DFT results

Within PBE+D3(BJ), monoclinic HfPtS2Se2 (Pm, No. 6) (+4.5% [010]/[100] shear strain) is found to have a directionally averaged hole effective mass (harmonic mean) of 0.588 m0, a strain energy per atom of 1.966 meV/atom and a τ_shear of 0.658 GPa.
Within DFT-PBE, orthorhombic ordered PbS0.2Se0.8 (Immm, No. 71) (remark: doubtful) is found to have a directionally averaged hole effective mass (harmonic mean) of 0.136 m0.
Within DFT-PBEsol, triclinic Mg3SnGe2Si2N8 (P1, No. 1) (remark: doubtful) is found to have a directionally averaged hole effective mass (harmonic mean) of 1.171 m0.
BaSrTi2O6 (Fm-3m) was studied in DFT-PBEsol (remark: doubtful), where its directionally averaged hole effective mass (harmonic mean) equals 1.100 m0.
monoclinic ordered Si0.5Ge2.5N4 (Pm, No. 6) (biaxially strained by +3% in the (001) plane) was studied in LAK, where its directionally averaged hole effective mass (harmonic mean) equals 1.387 m0.
Within DFT-r2SCAN, monoclinic CdSnSi2O7 (C2, No. 5) is found to have a directionally averaged hole effective mass (harmonic mean) of 1.752 m0.
Within WC, wurtzite GaP (P63mc, No. 186) is found to have a directionally averaged hole effective mass (harmonic mean) of 0.229 m0. In experiments on GaP (sphalerite, F-43m), the hole mass is 0.67 m_e.
Within optB86b-vdW, rhombohedral LiSbO3 (R-3, No. 148) (keeping the LiBiO3 lattice) is found to have a directionally averaged hole effective mass (harmonic mean) of 3.708 m0.
Within mBJ, orthorhombic ordered Ge1.5Si1.5N4 (Imm2, No. 44) is found to have a directionally averaged hole effective mass (harmonic mean) of 0.858 m0.
Within DFT-PBEsol, tetragonal BaCd2PAs (P4mm, No. 99) (remark: doubtful: the gap is so narrow that the bands may be inverted) is found to have a directionally averaged hole effective mass (harmonic mean) of 0.263 m0.
Within vdW-DF, tetragonal BVO4 (I-4, No. 82) (under uniaxial strain of +1.6% in the [110] direction, other dimensions fixed) (remark: doubtful) is found to have a directionally averaged hole effective mass (harmonic mean) of 2.732 m0.
monoclinic ordered AlP0.75As0.25 (Cm, No. 8) (under uniaxial strain of -3.6% in the [010] direction, other dimensions fixed) was studied in GLLB-SC, where its directionally averaged hole effective mass (harmonic mean) equals 0.366 m0.
Within DFT-PBEsol, monoclinic InGaAl2O6 (Cm, No. 8) is found to have a directionally averaged hole effective mass (harmonic mean) of 4.094 m0, a shear modulus (VRH average) of 44.08 GPa, a VRH-averaged elastic modulus E of 119.8 GPa, a Poisson's ratio (Hill) of 0.359 and a longitudinal sound speed in the polycrystalline material of 6.234 km s⁻¹.
orthorhombic ordered Mg0.6Cd0.4O (Immm, No. 71) ((001) plane strained biaxially by +3%, remaining dimensions unchanged) was studied in DFT-PBEsol, where its directionally averaged hole effective mass (harmonic mean) equals 1.632 m0, its strain energy per atom equals 19.41 meV/atom and its mean in-plane stress σ∥ (positive = tensile) equals 8.929 GPa.
Sc2InAl2N5 (R3m) (R3m order with 12% unlike pairs) was studied in DFT-PBEsol, where its directionally averaged hole effective mass (harmonic mean) equals 0.739 m0 and its E − E(R-3m order, 0% unlike pairs) equals -9.198 meV/atom.
SiC3O8 (C2) was studied in DFT (LDA), where its directionally averaged hole effective mass (harmonic mean) equals 1.748 m0.
Within DFT-PBE, orthorhombic Ta2O5 (Cmmm, No. 65) (biaxially strained by -1% in the (100) plane) is found to have a directionally averaged hole effective mass (harmonic mean) of 2.181 m0, a strain energy per atom of 4.563 meV/atom and a mean in-plane stress σ∥ (positive = tensile) of -4.961 GPa.
trigonal In6Al2P7As (P3m1, No. 156) was studied in r2SCAN+rVV10, where its directionally averaged hole effective mass (harmonic mean) equals 0.264 m0.
Within DFT-PBE, orthorhombic GePb2O6 (C222, No. 21) (remark: doubtful) is found to have a directionally averaged hole effective mass (harmonic mean) of 6.219 m0.
Within PBEsol+D3, trigonal ordered GaTe0.125Se0.875 (P3m1, No. 156) (biaxially strained by -1.6% in the (0001) plane) is found to have a directionally averaged hole effective mass (harmonic mean) of 0.261 m0.
Within DFT-PBE, hexagonal perovskite RbNiCl3 ((0001) plane strained biaxially by -2.25%, remaining dimensions unchanged) (remark: doubtful) is found to have a directionally averaged hole effective mass (harmonic mean) of 1.557 m0.
InCu7O4 (C2/m) (+3.6% biaxial strain in the (001) plane) was studied in DFT-PBE, where its directionally averaged hole effective mass (harmonic mean) equals 1.305 m0.
Within DFT-PBE, alpha-Si3N4 (biaxially strained by -0.5% in the (0001) plane) (remark: doubtful) is found to have a directionally averaged hole effective mass (harmonic mean) of 1.454 m0.
tetragonal Sr3HfSn2O9 (P4/mmm, No. 123) was studied in DFT-PBE (remark: doubtful), where its directionally averaged hole effective mass (harmonic mean) equals 1.753 m0.